Calculated properties

We ran PBEsol on HSE06 geometries on La on Zr's site next to Ta on Hf's site in HfZrO4 (Pc) (polar orthorhombic phase, Hf and Zr in alternate (001) planes, charge +1, spin 1/2, about C1 symmetry, nucleus: Hf with 7 O at 2.02 to 2.28 Å, 4.02 Å from the atom with the most spin) (remark: a lower, rearranged state exists) and found that its Voronoi spin population of the atom is 0.008 electrons.